## Al7La2Mg (No. 115), cadmium substitutional on aluminum (CdAl) (site 1 of 5), 1 of 28 replaced
r²SCAN results
substitution energy: -0.14 eV